Calculated properties

LiCu9Zn7Al2 [R3m, no. 160] by DFT-PBEsol → crystallographic density D_x 7.67 g/cm³, density of states at the Fermi energy 0.24 per eV per atom
ordered GaPSe0.75S3.25 [P1, no. 1] by r2SCAN+rVV10 → electron density-of-states effective mass 1.62 m_0, effective electron mass m_n* in the direction of lowest mass 0.76 m_0, heaviest principal electron mass 3.27 m_0, splitting between the lowest and next conduction bands at the conduction band minimum 0.14 eV, valence-band DOS effective mass 1.19 m_0, smallest principal effective mass of holes 0.93 m_0
vanadyl hydroxide [Ima2, no. 46] by r2SCAN+rVV10 → crystallographic density D_x 3.37 g/cm³, decomposition energy (negative if stable) 7 meV/atom, cohesive energy per atom 4.89 eV atom⁻¹ [experimental value: VO(OH)2 (duttonite, C2/c): density = 3.24 g/cm³]
SrMgH2F2 [Cmc21, no. 36], start: r²SCAN by G0W0 from r2SCAN → minimum direct G0W0 band gap (r2SCAN starting point) 6.66 eV, minimum direct gap minus fundamental gap from G0W0 on top of r2SCAN 0.00 eV
Bi3CdO5I [P21, no. 4] by r2SCAN+D4 → magnetization M 0.0 μ_B/atom
La2MgNi2 [P4/mbm, no. 127] by DFT-r2SCAN → intrinsic resistivity at 300 K 69 μΩ cm
PbB2O3F2 [P31m] by DFT-r2SCAN → fractional contribution of intermode tunnelling to κ_ph at T = 300 K from the phonon Boltzmann equation in r2SCAN 2 %, max-to-min anisotropy ratio of the phonon thermal conductivity at 300 K from r²SCAN BTE calculations 2.73, κ_lat along the lowest-conductivity axis (T = 300 K, BTE, r²SCAN) 4.29 W m⁻¹ K⁻¹, mean relative spectral width of the phonon modes at 300 K from Boltzmann transport theory at the r²SCAN level 1.2 %, lattice thermal conductivity along the most conductive direction at 300 K (BTE, r2SCAN) 11.69 W m⁻¹ K⁻¹, mean free path above which phonons carry half of the heat at 300 K (Boltzmann transport, r²SCAN) 57.0 nm
SrPb(TeO3)2 [P1, no. 1] by DFT-r2SCAN → formation energy -1.6 eV atom⁻¹
Tm2Cd4Zn3 [C2/m] by PBEsol, at 300 K with vibrations → V(300 K) from PBEsol including phonons 19.54 Å³ per atom
K2TaSbO6 [Fm-3m], compare: mixture by PBEsol against the same mixture → ΔE vs. competing-phase mixture (PBEsol) 19 meV/atom
K2BaSnTe4 [I-42m], temperature: 300 by PET-OMAD, anharmonic (SCPH) (on a structure that the potential relaxed and DFT didn't) → static ω_min in the supercell (SCPH, ML potential, T = 300 K) 11 cm-1, static frequency of the softest cell-doubling mode at 300 K (SCPH, machine-learned potential) 14 cm-1, anharmonicity measure σ^A at 300 K (SCPH, MLIP) 0.28, vibrational free energy at 300 K from SCPH with a machine-learned potential -76.5 meV/atom, minimum T with no imaginary phonon modes (SCPH + MLIP) 0.0 K
Sc5Zr5Si6 [Amm2, no. 38] by DFT-r2SCAN → computed E_g 0.0 eV
Ca2HgN [P63/mmc, no. 194] by r2SCAN+rVV10 → planar-surface α_s 49 %, −Re(ε)/Im(ε) at a wavelength of 1550 nm 1.92, optical reflectivity at a wavelength of 1550 nm 71 %, light transmittance τ_v of a layer of thickness 10 nm under daylight illumination 53 %, 1550 nm reflectivity contrast between light polarizations 43 points, median-to-maximum ratio of the plasma frequencies along the three principal axes 1
BaZn2P2 [I4/mmm, no. 139], temperature: 300 by Boltzmann equation in PET-MAD, on a structure that the potential relaxed and DFT didn't → mean LTC at 300 K (phonon Boltzmann equation, machine-learned force field) 4.34 W m⁻¹ K⁻¹, lattice thermal conductivity along the most conductive direction at 300 K from the Boltzmann transport equation with a machine-learned potential 4.77 W m⁻¹ K⁻¹, lattice contribution to the thermal conductivity at 300 K, minimized over direction (Boltzmann equation, ML interatomic potential) 3.46 W m⁻¹ K⁻¹, ratio of maximum to minimum directional lattice thermal conductivity at 300 K from the Boltzmann transport equation with a machine learning interatomic potential 1.38, isotopically pure mean κ_L at 300 K (MLIP, BTE) 4.40 W m⁻¹ K⁻¹, average phonon broadening relative to mode frequency at 300 K from the BTE with a machine-learning force field 2.4 %
BaAg2SnGe [I4mm, no. 107] by DFT-r2SCAN → intrinsic resistivity at 300 K 17 μΩ cm
NaCaYF6 [P3, no. 143] by DFT-r2SCAN → crystallographic density D_x 4.05 g/cm³, decomposition energy (negative if stable) -6 meV/atom, cohesive energy per atom 5.49 eV atom⁻¹